DFT results

1. hydrogen-covered 2×1 silicon (001) surface, band of the rock of SiH2 bonded to two Si (mixed with the rock of GeH2 bonded to two Si; one mode per cell) at the reacting site before the step H* + H* → H2(g) (with one atom from each of two neighbouring top atoms that aren't dimerised (SiH-H and GeH-H); each site atom also has an outer H), A_cell = 2.4 nm²: rev-vdW-DF2 (remark: not checked against measurements; less sure, as it couples to atoms that were held) infrared intensity (per cell, field normal to the surface) 0.1 km/mol
2. α-cristobalite SiO2(101) slab bearing 4.9 single silanols (≡Si-OH) per square nanometer of surface, band of the torsion of OH bonded to Si (one mode per cell) at the reacting site after the step O-HfCl3* + NH3 → O-HfCl2(NH2)* + HCl (earlier: HfCl4 binds at O-H and loses Cl as HCl), A_cell = 1.6 nm²: rev-vdW-DF2 (remark: not checked against measurements; the product may have lower forms) infrared intensity (per cell, field normal to the surface) 0.2 km/mol
3. β-Si3N4(0001) surface terminated with 6.0 NH2 and 6.0 NH per nm², band of the antisymmetric Mo-Cl stretch of Cl bonded to Mo (mixed with the skeletal bend at Mo bonded to four Cl and N; one mode per cell) at the reacting site before the step N-MoCl4* + NH3 → N-MoCl3(NH2)* + HCl (earlier: MoCl5 binds at N-H and loses Cl as HCl; one surface proton had also moved), A_cell = 1.5 nm²: GGA-PBEsol (remark: not checked against measurements; less sure, as it couples to atoms that were held) infrared intensity (per cell, field normal to the surface) 0.1 km/mol